Computed values

formula  space group  case  theory  calculated E_gap [eV]
Al2NP  Pmc21  -  HSE06  1.34
Cs2PbCl2Br2(100) slab  I4/mmm  8.4 Å thick film  HISS+SOC  3.19